Simulation summary

Compound	Space group	Functional	Result
monoclinic Tl$_2$BaPuCl$_8$	P2/m, #10	r2SCAN+rVV10	ΔH$_f$ -2.0 eV/atom
orthorhombic La$_4$GaCBi	Cmcm, #63	r2SCAN	band center ε_6p − E$_F$ of occupied Bi states -2.35 eV
rhombohedral K$_2$MnZr$_3$S$_8$	R3m, #160	r2SCAN+rVV10	n(K 3p) per atom summed over filled states 6.0; occupied K 3p band centre relative to the VBM -13.97 eV; n(Mn 3d) per atom summed over filled states 5.3; occupied Mn 3d band centre relative to the VBM -2.62 eV; n(Zr 4d) per atom summed over filled states 2.6; n(S 3p) per atom summed over filled states 4.8
monoclinic Mg$_3$Pd$_2$Ag$_2$	C2/m, #12	r2SCAN	plasma energy ħω_p 6.83 eV; rms Fermi velocity ⟨v_F²⟩^(1/2) 10.6 ×10⁵ m/s; resistivity–mean free path product (ρλ) 11.5 ×10⁻¹⁶ Ω m²; lowest plasma frequency ω$_p$ 6.22 eV; max. plasma freq. 7.47 eV; ρλ product along the best axis 9.71 ×10⁻¹⁶ Ω m²